Formula & Symmetry & Theory & E_f [eV atom⁻¹] \\
\hline
Li3MgPd2H12 & P-4m2 & DFT (r2SCAN) & -0.2 \\